[DFT (r2SCAN)] AuCd (space group I213): theoretical density = 12.85 g/cc, signed distance to the hull of all other phases (positive above) = 64 meV/atom, cohesive energy per atom = 2.40 eV per atom, N(EF) = 0.22 per eV per atom; vs measured: AuCd (trigonal, P31m): density 14.02 g/cm³ (298 K, X-ray density, X-ray diffraction)
[DFT-PBEsol] trigonal PtBaSbH (space group P3m1): theoretical density = 8.53 g/cc, N(EF) = 0.42 per eV per atom
[r²SCAN+U+rVV10] rhombohedral CrCl3 (space group R-3): theoretical density = 2.96 g/cc, signed distance to the hull of all other phases (positive above) = -293 meV/atom; vs measured: CrCl3 (phase not stated): density 2.95 g/cm³ (X-ray)
[r²SCAN+rVV10] rhombohedral PtY2Te2 (space group R-3m): theoretical density = 6.74 g/cc, cohesive energy per atom = 5.14 eV per atom, N(EF) = 0.096 per eV per atom